First-principles data

According to SCAN, tetragonal Y$_2$VAsO$_8$ (space group I-4, tetragonal) has a median optical excitation energy of 8.411 eV.
At the PBEsol level, tetragonal In$_2$SSe$_2$ (space group I4$_1$md, tetragonal) (under 2 GPa) shows a median optical excitation energy of 5.014 eV.
According to r2SCAN, orthorhombic copper cadmium germanium sulfide (space group Pmn2$_1$, orthorhombic) (under 12 GPa) has a median optical excitation energy of 5.676 eV.
At the TASK level, Si4Ge3Sn (space group Cmm2) shows a median optical excitation energy of 4.302 eV.
According to G0W0+BSE, tetragonal NaF$_5$ (space group I4$_1$/amd, tetragonal) (under 10 GPa) has a median optical excitation energy of 1.834 eV.
According to HSE06, BeCu2GeS4 (space group Fmm2) has a median optical excitation energy of 7.163 eV and a ΔE relative to the I-4 configuration of 32.82 meV atom⁻¹.
According to LDA, In2Te3 (space group I41md) has a median optical excitation energy of 3.764 eV.
According to PBEsol, monoclinic Mg$_2$PbZnTe$_4$ (space group Pm, monoclinic) ([100] axis strained uniaxially by +0.5%) has a median optical excitation energy of 3.727 eV, a strain energy per atom of 0.075 meV atom⁻¹ and a longitudinal stress in uniaxial tension (+) or compression (−) of 0.157 GPa.
At the r2SCAN level, rhombohedral KBa$_2$O$_6$Br (space group R-3, rhombohedral) (lattice parameters set to KBa$_2$O$_6$I values) shows a median optical excitation energy of 8.996 eV.
At the TASK level, tetragonal LaScOS$_2$ (space group P4/nmm, tetragonal) (lattice parameters set to LaScOSe$_2$ values) shows a median optical excitation energy of 6.410 eV.
At the v2-sregTM level, orthorhombic ordered Cd$_{0.75}$Hg$_{0.25}$S (space group Amm2, orthorhombic) (biaxial ε$_∥$ = -1.5%, (010) plane) shows a median optical excitation energy of 5.294 eV.
According to r2SCAN+D3(BJ), monoclinic SeOCl$_2$ (space group P2$_1$/m, monoclinic) (under 1.5 GPa) has a median optical excitation energy of 5.914 eV.